Calculated properties

RPBE on rescaled rev-vdW-DF2 geometries run on Nb substituted for one Si atom 0.3 Å below the Si-terminated C49-TiSi2(021) surface, axes a < c < b (remark: the same calculation in rev-vdW-DF2 missed its lab check on pure metals; the real surface would probably be partly covered by its own adatoms) finished: substitution energy (Nb taken from solid Nb, Si returned to solid Si) = 1.38 eV, segregation energy (from the like site 5.1 Å deep, negative if this site is favored) = -0.65 eV